DFT results

Na3AgU2Se6 in C2/m was studied in r²SCAN+rVV10, where its EFG V_zz (Ag) equals 1.91 ×10²¹ V/m² and its EFG asymmetry parameter η at the Ag site equals 0.02. CeW2Si2C in #123 was studied in r²SCAN, where its EFG V_zz (W) equals 39.3 ×10²¹ V/m², its EFG asymmetry parameter η at the W site equals 0.78, its EFG V_zz (Si) equals 1.31 ×10²¹ V/m², its EFG asymmetry parameter η at the Si site equals 0.00, its EFG V_zz (C) equals 2.51 ×10²¹ V/m² and its EFG asymmetry parameter η at the C site equals 0.00. Within r²SCAN, Y3Cu2 in #127 is found to have an EFG V_zz (Cu) of 6.08 ×10²¹ V/m², an EFG asymmetry parameter η at the Cu site of 0.74, a magnitude of the Cu quadrupole coupling constant of 32.3 MHz and a Cu NQR frequency ν_NQR (highest line) of 17.6 MHz. Within r²SCAN, Rh4Ir in I4/m is found to have an EFG V_zz (Rh) of -0.16 ×10²¹ V/m² and an EFG asymmetry parameter η at the Rh site of 0.79. Within r²SCAN, BaCrCoP2 in #119 is found to have an EFG V_zz (P) of 2.14 ×10²¹ V/m² and an EFG asymmetry parameter η at the P site of 0.79. C2H10N2O12S4Zn3 in #15 was studied in r²SCAN+rVV10, where its EFG V_zz (N) equals 2.27 ×10²¹ V/m², its EFG asymmetry parameter η at the N site equals 0.14, its magnitude of the N quadrupole coupling constant equals 1.12 MHz, its N NQR frequency ν_NQR (highest line) equals 0.881 MHz, its EFG V_zz (C) equals 3.75 ×10²¹ V/m² and its EFG asymmetry parameter η at the C site equals 0.38. Within r²SCAN, CaAg2SiS4 in #23 is found to have an EFG V_zz (Ag) of 13.9 ×10²¹ V/m², an EFG asymmetry parameter η at the Ag site of 0.66, an EFG V_zz (Ca) of -3.12 ×10²¹ V/m², an EFG asymmetry parameter η at the Ca site of 0.05, a magnitude of the Ca quadrupole coupling constant of 3.07 MHz and a Ca NQR frequency ν_NQR (highest line) of 0.659 MHz. Within r²SCAN, LaMgPd4Ga2 in R-3m is found to have an EFG V_zz (La) of -13.4 ×10²¹ V/m², an EFG asymmetry parameter η at the La site of 0.00, a magnitude of the La quadrupole coupling constant of 66.9 MHz, a La NQR frequency ν_NQR (highest line) of 14.3 MHz, an EFG V_zz (Mg) of 0.28 ×10²¹ V/m² and an EFG asymmetry parameter η at the Mg site of 0.00. Within r²SCAN+U, NiRhF6 in #148 is found to have an EFG V_zz (F) of 18.0 ×10²¹ V/m² and an EFG asymmetry parameter η at the F site of 0.11. AgGaTe2 in I-42d was studied in r²SCAN+rVV10, where its EFG V_zz (Ag) equals 2.61 ×10²¹ V/m², its EFG asymmetry parameter η at the Ag site equals 0.00, its EFG V_zz (Ga) equals -0.05 ×10²¹ V/m², its EFG asymmetry parameter η at the Ga site equals 0.00, its magnitude of the Ga quadrupole coupling constant equals 0.209 MHz and its Ga NQR frequency ν_NQR (highest line) equals 0.104 MHz. Within r²SCAN, Ce2InS5 in #55 is found to have an EFG V_zz (In) of 5.19 ×10²¹ V/m², an EFG asymmetry parameter η at the In site of 0.68, a magnitude of the In quadrupole coupling constant of 96.9 MHz and an In NQR frequency ν_NQR (highest line) of 15.5 MHz. Within r²SCAN+rVV10, CsRbB2Br8 in #147 is found to have an EFG V_zz (Cs) of 3.67 ×10²¹ V/m², an EFG asymmetry parameter η at the Cs site of 0.00, a magnitude of the Cs quadrupole coupling constant of 0.304 MHz, a Cs NQR frequency ν_NQR (highest line) of 0.065 MHz, an EFG V_zz (Rb) of -1.13 ×10²¹ V/m² and an EFG asymmetry parameter η at the Rb site of 0.00.